{"compound": "Ti₂CoMgO₆", "space_group": "R3", "method": "rigid-ion Morse (force field)", "atomic volume [Å^3/atom]": 10.6}
{"compound": "WGeSi", "space_group": "Cmmm", "system": "-1.2% (001) biaxial strain", "method": "PBE", "atomic volume [Å^3/atom]": 14.3}